When trigonal Sr3Ag2Mg2P4 (space group No. 164) is calculated with r2SCAN, the formation energy from the elements is -1.0 eV atom⁻¹.
When monoclinic Sr2MgAlIn2 (space group No. 8) ([010] axis strained uniaxially by +0.75%) is calculated with PBEsol, the frequency of the lowest Γ-point optical mode (negative values denote imaginary frequencies) is 65.47 cm-1.